Relaxed structures from a DFT study of these cases:
- the reaction In(CH3COO)2* + F* + CH3COOH(g) → In(CH3COO)3* + HF(g) at a top In atom (originally bonded to 3 O and 3 F) on fluorinated bixbyite In2O3(111), with 3.4 F per nm²
- the reaction In(CH3COO)3* → In vacancy + In(CH3COO)3(g) at a top In atom (originally bonded to 3 O and 3 F) on fluorinated bixbyite In2O3(111), with 3.4 F per nm²
- the reaction In* + 3 F* → In vacancy + InF3(g) at a top In atom (originally bonded to 3 O and 3 F) on fluorinated bixbyite In2O3(111), with 3.4 F per nm²
- the reaction In* + 3 F* + 3 CH3COOH(g) → In vacancy + In(CH3COO)3(g) + 3 HF(g) at a top In atom (originally bonded to 3 O and 3 F) on fluorinated bixbyite In2O3(111), with 3.4 F per nm²
- a top In atom (originally bonded to 3 O and 3 F) carrying 2 CH3COO (the surface has 2 F fewer) on fluorinated bixbyite In2O3(111), with 3.4 F per nm²
- a top In atom (originally bonded to 3 O and 3 F) carrying 3 CH3COO (the surface has 3 F fewer) on fluorinated bixbyite In2O3(111), with 3.4 F per nm²

They can include metastable forms and reference structures, such as a clean host or a free molecule. Learned potentials proposed many of the starting structures, and made any amorphous part.

A slab (C6F9H9In48O72), relaxed in r2SCAN+rVV10 with the first 43 atoms held:
144
Lattice="14.3236 0 0 -7.1618 12.4046 0 0 0 27.5" pbc="T T F"
F 4.151 0.143 6.001
F 12.12 3.526 6
F 5.206 8.733 6
F -0.077 6.39 6.285
F 1.662 9.144 6.285
F -1.592 9.274 6.285
O 3.451 6.006 6.653
O -3.689 6.41 6.653
O 0.23 12.391 6.653
O 8.844 3.03 6.839
O 5.36 3.228 6.839
O 7.274 6.145 6.839
O 10.521 0.148 6.889
O 2.026 3.216 6.889
O 8.93 9.039 6.889
In -1.907 5.341 7.19
In 3.485 8.084 7.189
In -1.586 11.382 7.19
In 3.672 1.929 7.34
In 7.034 1.99 7.258
In 10.812 2.217 7.339
In 9.079 5.097 7.258
In 5.366 5.315 7.258
In 6.993 8.256 7.339
In -0.003 8.269 7.433
In 1.715 5.209 7.535
In -3.512 8.311 7.535
In 1.789 11.287 7.535
In 0.351 2.24 7.654
In -5.401 10.977 7.653
In 5.042 11.591 7.654
O 1.878 0.639 7.798
O 12.827 1.309 7.797
O 6.772 10.455 7.797
O -0.246 4.362 8.107
O 3.502 10.012 8.106
O -3.265 10.432 8.107
O 5.278 0.785 8.201
O 11.001 4.179 8.202
O 5.2 7.438 8.201
O -1.668 7.31 8.318
O 1.661 7.307 8.317
O -0.001 10.191 8.318
O 7.311 2.239 9.323
O 5.442 4.95 9.323
O 8.724 5.214 9.323
O 10.55 1.842 9.535
O 3.479 2.344 9.536
O 7.449 8.217 9.535
O 1.938 4.874 9.712
O -3.913 8.286 9.713
O 1.967 11.647 9.712
O 0.279 2.015 9.833
O -5.56 11.152 9.833
O 5.273 11.641 9.833
In 2.053 0.886 10.16
In 5.411 1.292 10.202
In 12.525 1.336 10.16
In 10.495 4.042 10.202
In 5.572 7.069 10.202
In 6.899 10.18 10.16
In 0.017 4.119 10.331
In 7.159 4.134 10.338
In -3.606 10.327 10.331
In 3.581 10.361 10.33
In 8.751 1.202 10.466
In 3.824 4.222 10.466
In 1.785 6.931 10.474
In 8.903 6.979 10.466
In -2.055 7.39 10.475
In 0.262 10.486 10.474
O -0.292 6.218 10.785
O 1.919 9.043 10.785
O -1.634 9.546 10.784
O -1.921 3.38 10.934
O 5.191 9.052 10.933
O -3.277 12.375 10.934
O 6.853 0.046 11.12
O 10.853 5.912 11.121
O 3.772 6.444 11.12
O 5.6 3.054 11.36
O 8.874 3.324 11.36
O 7.004 6.025 11.36
O 12.59 0.896 12.305
O 1.64 1.05 12.305
O 7.248 10.456 12.305
O 9.085 0.835 12.467
O 3.339 4.116 12.467
O 9.054 7.451 12.467
O 0.258 3.88 12.581
O -3.934 10.238 12.581
O 3.669 10.689 12.581
O 1.488 7.003 12.781
O -1.844 7.612 12.781
O 0.349 10.193 12.781
In -0.325 6.019 12.971
In 2.108 9.115 12.971
In -1.789 9.674 12.971
In 14.321 -0.001 13.087
In 12.558 3.054 13.079
In 5.395 9.35 13.079
In -3.638 12.402 13.079
In 7.273 0.012 13.315
In 3.532 6.097 13.314
In 10.673 6.294 13.315
In 8.91 2.965 13.439
In 5.271 3.202 13.439
In 7.296 6.235 13.439
In 10.745 0.22 13.526
In 1.976 2.986 13.526
In 8.757 9.197 13.527
O -1.988 5.047 13.779
O 3.781 8.161 13.778
O -1.8 11.6 13.778
O 7.036 2.121 13.879
O 8.964 5.034 13.879
O 5.477 5.247 13.879
O 3.762 1.867 13.98
O 10.82 2.325 13.98
O 6.895 8.21 13.98
O -0.561 1.685 14.554
F 2.277 4.97 14.642
F -3.999 7.944 14.643
O 5.98 11.078 14.555
F 1.715 11.892 14.642
O -5.429 12.044 14.554
O 1.176 2.64 15.549
O 4.284 12.105 15.55
C 0.019 2.188 15.594
O -5.468 10.063 15.55
C -5.289 11.292 15.596
C 5.255 11.33 15.596
H 3.237 0.081 16.67
H 12.657 2.861 16.659
H 5.542 9.54 16.665
C -0.78 2.252 16.855
C 5.604 10.614 16.859
C -4.861 11.957 16.863
H 1.578 0.321 17.14
H 13.171 1.259 17.113
H 6.644 10.807 17.123
H -0.199 2.678 17.667
H 4.935 10.893 17.667
H -4.736 11.235 17.664

A slab (C6F9H9In48O72), relaxed in r2SCAN+rVV10 with the first 43 atoms held:
144
Lattice="14.3236 0 0 -7.1618 12.4046 0 0 0 27.5" pbc="T T F"
F 4.151 0.143 6.001
F 12.12 3.526 6
F 5.206 8.733 6
F -0.077 6.39 6.285
F 1.662 9.144 6.285
F -1.592 9.274 6.285
O 3.451 6.006 6.653
O -3.689 6.41 6.653
O 0.23 12.391 6.653
O 8.844 3.03 6.839
O 5.36 3.228 6.839
O 7.274 6.145 6.839
O 10.521 0.148 6.889
O 2.026 3.216 6.889
O 8.93 9.039 6.889
In -1.907 5.341 7.19
In 3.485 8.084 7.189
In -1.586 11.382 7.19
In 3.672 1.929 7.34
In 7.034 1.99 7.258
In 10.812 2.217 7.339
In 9.079 5.097 7.258
In 5.366 5.315 7.258
In 6.993 8.256 7.339
In -0.003 8.269 7.433
In 1.715 5.209 7.535
In -3.512 8.311 7.535
In 1.789 11.287 7.535
In 0.351 2.24 7.654
In -5.401 10.977 7.653
In 5.042 11.591 7.654
O 1.878 0.639 7.798
O 12.827 1.309 7.797
O 6.772 10.455 7.797
O -0.246 4.362 8.107
O 3.502 10.012 8.106
O -3.265 10.432 8.107
O 5.278 0.785 8.201
O 11.001 4.179 8.202
O 5.2 7.438 8.201
O -1.668 7.31 8.318
O 1.661 7.307 8.317
O -0.001 10.191 8.318
O 7.31 2.244 9.322
O 5.448 4.949 9.325
O 8.727 5.216 9.326
O 10.554 1.843 9.533
O 3.479 2.34 9.543
O 7.453 8.229 9.542
O 1.943 4.873 9.71
O -3.91 8.291 9.718
O 1.961 11.649 9.699
O 0.285 2.021 9.829
O -5.565 11.152 9.845
O 5.268 11.64 9.829
In 12.537 1.34 10.143
In 2.047 0.887 10.184
In 5.408 1.29 10.206
In 10.497 4.047 10.203
In 5.578 7.071 10.203
In 6.896 10.194 10.185
In 0.02 4.122 10.331
In 7.166 4.135 10.347
In -3.604 10.331 10.336
In 3.572 10.338 10.298
In 8.75 1.202 10.451
In 3.83 4.221 10.466
In 1.782 6.923 10.471
In 8.902 6.985 10.471
In -2.054 7.395 10.477
In 0.259 10.492 10.467
O -0.297 6.219 10.781
O 1.886 9.035 10.767
O -1.628 9.55 10.796
O -1.921 3.388 10.93
O 5.2 9.051 10.932
O -3.28 12.376 10.946
O 6.854 0.045 11.122
O 10.847 5.922 11.125
O 3.774 6.451 11.119
O 5.613 3.05 11.366
O 8.886 3.316 11.367
O 7.008 6.026 11.364
O 12.623 0.915 12.271
O 1.631 1.052 12.329
O 9.095 0.819 12.449
O 7.207 10.497 12.373
O 3.354 4.119 12.466
O 9.038 7.457 12.48
O 3.618 10.662 12.478
O 0.271 3.895 12.571
O -3.929 10.235 12.586
O 1.488 6.998 12.774
O -1.837 7.615 12.787
O 0.364 10.214 12.819
In 2.099 9.097 12.949
In -0.326 6.015 12.967
In -1.788 9.678 12.981
In -1.759 3.056 13.074
In 5.365 9.389 13.078
In -3.638 12.4 13.099
In -0.011 0.033 13.199
In 3.545 6.097 13.312
In 10.669 6.297 13.317
In 0.15 12.402 13.313
In 10.823 0.18 13.395
In 8.94 2.941 13.447
In 5.296 3.194 13.445
In 7.298 6.251 13.445
In 1.99 2.988 13.523
In 8.752 9.208 13.539
O -1.997 5.041 13.77
O 3.775 8.168 13.776
O -1.779 11.606 13.781
O 7.065 2.094 13.89
O 8.968 5.02 13.868
O 5.492 5.244 13.879
O 3.782 1.872 13.974
O 10.846 2.246 13.994
O 6.87 8.238 13.976
O 5.463 11.416 14.439
O -0.563 1.792 14.548
F 2.285 4.982 14.636
F -3.994 7.942 14.642
O -5.405 12.034 14.564
F 1.973 11.901 14.651
O 1.213 2.652 15.549
O -5.48 10.052 15.549
C 0.02 2.306 15.588
C -5.283 11.277 15.614
C 5.556 11.279 15.782
H 4.401 9.496 15.963
H 3.479 10.975 16.173
C 4.438 10.499 16.4
O 6.483 11.758 16.395
H 12.53 2.84 16.541
H -3.788 12.266 16.703
C -0.798 2.49 16.818
C -4.811 11.918 16.87
H 1.748 0.394 17.079
H 13.405 1.511 17.288
H -0.312 3.176 17.505
H 4.582 10.429 17.474
H -4.839 11.215 17.697

A slab (C6F9H9In48O72), relaxed in r2SCAN+rVV10 with the first 43 atoms held:
144
Lattice="14.3236 0 0 -7.1618 12.4046 0 0 0 27.5" pbc="T T F"
F 4.151 0.143 6.001
F 12.12 3.526 6
F 5.206 8.733 6
F -0.077 6.39 6.285
F 1.662 9.144 6.285
F -1.592 9.274 6.285
O 3.451 6.006 6.653
O -3.689 6.41 6.653
O 0.23 12.391 6.653
O 8.844 3.03 6.839
O 5.36 3.228 6.839
O 7.274 6.145 6.839
O 10.521 0.148 6.889
O 2.026 3.216 6.889
O 8.93 9.039 6.889
In -1.907 5.341 7.19
In 3.485 8.084 7.189
In -1.586 11.382 7.19
In 3.672 1.929 7.34
In 7.034 1.99 7.258
In 10.812 2.217 7.339
In 9.079 5.097 7.258
In 5.366 5.315 7.258
In 6.993 8.256 7.339
In -0.003 8.269 7.433
In 1.715 5.209 7.535
In -3.512 8.311 7.535
In 1.789 11.287 7.535
In 0.351 2.24 7.654
In -5.401 10.977 7.653
In 5.042 11.591 7.654
O 1.878 0.639 7.798
O 12.827 1.309 7.797
O 6.772 10.455 7.797
O -0.246 4.362 8.107
O 3.502 10.012 8.106
O -3.265 10.432 8.107
O 5.278 0.785 8.201
O 11.001 4.179 8.202
O 5.2 7.438 8.201
O -1.668 7.31 8.318
O 1.661 7.307 8.317
O -0.001 10.191 8.318
O 7.315 2.23 9.326
O 5.448 4.942 9.32
O 8.719 5.199 9.324
O 10.568 1.826 9.549
O 3.468 2.332 9.541
O 7.448 8.213 9.541
O 1.948 4.881 9.691
O -3.92 8.283 9.705
O 1.966 11.646 9.712
O 0.28 2.016 9.837
O -5.564 11.153 9.836
O 5.281 11.651 9.861
In 2.036 0.879 10.18
In 5.41 1.283 10.204
In 12.547 1.33 10.211
In 10.493 4.029 10.203
In 5.576 7.059 10.2
In 6.905 10.178 10.178
In 0 4.147 10.289
In 7.158 4.119 10.347
In -3.612 10.324 10.334
In 3.578 10.361 10.334
In 3.823 4.218 10.448
In 8.76 1.198 10.475
In 1.795 6.93 10.464
In 8.904 6.967 10.461
In -2.06 7.404 10.464
In 0.266 10.484 10.472
O -0.286 6.26 10.747
O 1.915 9.036 10.784
O -1.631 9.559 10.767
O -1.931 3.362 10.943
O 5.19 9.046 10.924
O -3.289 12.384 10.953
O 6.863 0.049 11.128
O 10.862 5.905 11.104
O 3.776 6.441 11.124
O 5.589 3.04 11.366
O 8.877 3.313 11.369
O 6.998 6.007 11.361
O 7.26 10.419 12.331
O 1.6 1.005 12.357
O 0.276 3.969 12.43
O 3.327 4.104 12.442
O 9.115 0.842 12.485
O 12.7 0.931 12.457
O 9.056 7.422 12.463
O -3.915 10.193 12.547
O 3.644 10.678 12.559
O 1.497 6.985 12.797
O -1.846 7.619 12.756
O 0.345 10.188 12.781
In -0.335 6.045 12.933
In 2.103 9.106 12.969
In -1.793 9.678 12.954
In -1.719 3.1 13.09
In 5.379 9.274 13.067
In -3.627 12.398 13.094
In 7.194 12.299 13.244
In 7.282 0.01 13.314
In 3.503 6.062 13.314
In 10.671 6.288 13.299
In 1.894 2.984 13.421
In 5.233 3.178 13.446
In 7.286 6.185 13.442
In 8.936 2.939 13.451
In 8.759 9.163 13.526
In 10.768 0.198 13.552
O -1.984 5.074 13.761
O 3.758 8.126 13.791
O -1.796 11.607 13.779
O 7.026 2.118 13.868
O 8.969 5.008 13.879
O 5.446 5.221 13.89
O 3.665 1.893 14.014
O 10.872 2.316 14.008
O 6.893 8.148 13.96
O 5.802 10.877 14.519
O -5.211 11.766 14.515
F 2.219 4.806 14.646
F -3.973 7.947 14.629
O -0.014 2.713 14.697
F 1.699 11.893 14.651
O -0.209 0.617 15.36
C -0.306 1.839 15.592
O -5.572 9.907 15.63
C -5.183 11.086 15.615
C 5.117 11.141 15.582
O 4.229 12.014 15.577
H 5.343 9.278 16.536
H -3.635 12.087 16.643
H 12.444 2.612 16.719
C 5.413 10.337 16.8
C -4.658 11.758 16.838
C -0.84 2.319 16.898
H 1.917 0.252 17.029
H 6.451 10.509 17.091
H -0.3 3.206 17.225
H -0.821 1.533 17.647
H 4.733 10.58 17.61
H -4.686 11.09 17.694

A slab (C6F9H9In48O72), relaxed in r2SCAN+rVV10 with the first 43 atoms held:
144
Lattice="14.3236 0 0 -7.1618 12.4046 0 0 0 27.5" pbc="T T F"
F 4.151 0.143 6.001
F 12.12 3.526 6
F 5.206 8.733 6
F -0.077 6.39 6.285
F 1.662 9.144 6.285
F -1.592 9.274 6.285
O 3.451 6.006 6.653
O -3.689 6.41 6.653
O 0.23 12.391 6.653
O 8.844 3.03 6.839
O 5.36 3.228 6.839
O 7.274 6.145 6.839
O 10.521 0.148 6.889
O 2.026 3.216 6.889
O 8.93 9.039 6.889
In -1.907 5.341 7.19
In 3.485 8.084 7.189
In -1.586 11.382 7.19
In 3.672 1.929 7.34
In 7.034 1.99 7.258
In 10.812 2.217 7.339
In 9.079 5.097 7.258
In 5.366 5.315 7.258
In 6.993 8.256 7.339
In -0.003 8.269 7.433
In 1.715 5.209 7.535
In -3.512 8.311 7.535
In 1.789 11.287 7.535
In 0.351 2.24 7.654
In -5.401 10.977 7.653
In 5.042 11.591 7.654
O 1.878 0.639 7.798
O 12.827 1.309 7.797
O 6.772 10.455 7.797
O -0.246 4.362 8.107
O 3.502 10.012 8.106
O -3.265 10.432 8.107
O 5.278 0.785 8.201
O 11.001 4.179 8.202
O 5.2 7.438 8.201
O -1.668 7.31 8.318
O 1.661 7.307 8.317
O -0.001 10.191 8.318
O 7.315 2.248 9.32
O 5.457 4.952 9.323
O 8.73 5.221 9.326
O 10.566 1.839 9.541
O 3.482 2.345 9.542
O 7.454 8.24 9.549
O 1.944 4.87 9.705
O -3.911 8.286 9.713
O 1.957 11.653 9.69
O 0.281 2.011 9.837
O 5.272 11.641 9.836
O -5.573 11.154 9.861
In 2.052 0.891 10.181
In 5.417 1.3 10.2
In 12.539 1.325 10.18
In 10.502 4.045 10.204
In 5.583 7.074 10.202
In 6.894 10.203 10.211
In 0.023 4.116 10.334
In 7.173 4.14 10.347
In -3.604 10.325 10.335
In 3.565 10.332 10.288
In 8.755 1.203 10.448
In 3.833 4.229 10.461
In 1.776 6.92 10.464
In 8.902 6.988 10.475
In -2.055 7.394 10.472
In 0.258 10.496 10.464
O 1.878 9.028 10.747
O -0.305 6.214 10.766
O -1.626 9.547 10.783
O 5.212 9.053 10.94
O -3.272 12.378 10.928
O -1.923 3.366 10.952
O 6.854 0.051 11.123
O 10.845 5.921 11.127
O 3.774 6.456 11.104
O 5.618 3.059 11.361
O 8.892 3.321 11.367
O 7.011 6.032 11.367
O 1.666 1.077 12.335
O 9.102 0.832 12.443
O 12.646 0.883 12.357
O 3.581 10.66 12.429
O 0.289 3.919 12.546
O 3.363 4.134 12.462
O 9.033 7.474 12.484
O 7.161 10.536 12.458
O -3.913 10.223 12.56
O 1.481 6.998 12.756
O -1.838 7.611 12.78
O 0.359 10.211 12.796
In 2.089 9.094 12.933
In -0.328 6.013 12.954
In -1.78 9.674 12.967
In 3.594 0.021 13.074
In -1.769 3.066 13.093
In 5.33 9.366 13.088
In 0.068 0.083 13.246
In 7.317 0.005 13.315
In 3.538 6.1 13.298
In 10.67 6.303 13.314
In 10.787 0.149 13.423
In 8.952 2.943 13.448
In 5.319 3.22 13.441
In 7.305 6.269 13.448
In 2.005 3.007 13.528
In 8.763 9.227 13.55
O -1.997 5.047 13.778
O 3.754 8.151 13.761
O -1.758 11.597 13.79
O 7.075 2.108 13.889
O 8.971 5.027 13.866
O 5.496 5.266 13.882
O 3.814 1.899 13.961
O 10.848 2.228 14.02
O 6.875 8.257 14.002
O -0.423 2.011 14.504
O -5.164 11.992 14.533
F 2.263 4.994 14.628
F 1.884 11.923 14.644
F -3.991 7.933 14.65
O 4.81 11.032 14.695
O 6.718 11.918 15.363
C 0.133 2.398 15.607
O 1.349 2.65 15.635
O -5.389 10.055 15.575
C 5.716 11.209 15.588
C -5.086 11.263 15.596
H -1.688 2.954 16.543
H 5.736 9.422 16.669
H -3.533 12.177 16.671
C -0.727 2.52 16.818
C -4.581 11.911 16.838
C 5.573 10.483 16.882
H 2.051 0.445 17.001
H 13.398 1.514 17.192
H 4.556 10.587 17.258
H -0.232 3.105 17.588
H 6.309 10.817 17.608
H -4.664 11.245 17.692
